| crystal | symmetry | system | method | remark | result |
|---|---|---|---|---|---|
| GaInSTe | P-6m2, No. 187 | antimony-for-tellurium substitution (SbTe), on 1 of 8 sublattice sites | rVV10 | doubtful: the moment doesn't fit the electron count, so bands are partly filled on this k-mesh | M_tot per cell 0.740 Bohr magnetons; largest local magnetic moment (spin contribution) 0.184 Bohr magnetons |
| V2FeCoPtNi3 | Imm2 | - | r2SCAN | - | atomic volume 11.9 Å³/atom |
| AgGe3La2Zn4 | C222, No. 21 | indium-for-germanium substitution (InGe) (4-fold site), on 1 of 9 sublattice sites | optB88-vdW | - | electronic DOS in a window of about ±0.4 eV centered on the Fermi energy 0.329 states/eV per atom |
| CdMg3Se6Zn2 | Cm, No. 8 | neutral vacant magnesium site (VMg) (site 2 of 3), 36-atom supercell, referenced to the pure elements | HSE06 | doubtful: it includes the strain energy of another functional's geometry | defect formation enthalpy ΔHf 5.73 eV |
| 2H-tantalum diselenide | - | platinum-for-tantalum substitution (PtTa), on 1 of 8 sublattice sites | SG4 | doubtful: the cells may differ in a second way, such as a distortion that only some of them made, so their differences needn't come from the stated change | electronic DOS in a window of about ±0.4 eV centered on the Fermi energy 0.438 states/eV per atom |
| AlSc3Se4Te2 | C2, No. 5 | - | PBEsol | - | atomic volume 25.4 Å³/atom |
| Mn3Fe8Si5 | Pm-3m | neutral Si vacancy (site 2 of 3), 32-atom cell, from the pure elements | optPBE-vdW | doubtful: it includes the strain energy of another functional's geometry | defect formation enthalpy ΔHf 3.27 eV |
| AgTi3 | P4/nmm, No. 129 | cadmium-for-silver substitution (CdAg), on 1 of 8 sublattice sites | r2SCAN | - | substitution energy -0.20 eV |
| Co7Ge6Hf4 | Im-3m, No. 229 | arsenic-for-cobalt substitution (AsCo) (6-fold site), on 1 of 14 sublattice sites | HSE06 | doubtful: it includes the strain energy of another functional's geometry | substitution energy -3.52 eV |
| CdHg6Te8Zn | Pm, No. 6 | - | SCAN0 | - | theoretical electronic band gap 0.90 eV |
| Ag3Se4Te | Pmn21, No. 31 | (010) face, 14.5 Å thin film | HSE06 | - | electronic DOS in a window of about ±0.2 eV centered on the Fermi energy 0.317 states/eV per atom |
| NbNiSn | P63/mmc | Zn substituting for Sn, 1 in 12 | HSE06 | - | electronic DOS in a window of about ±0.4 eV centered on the Fermi energy 0.415 states/eV per atom |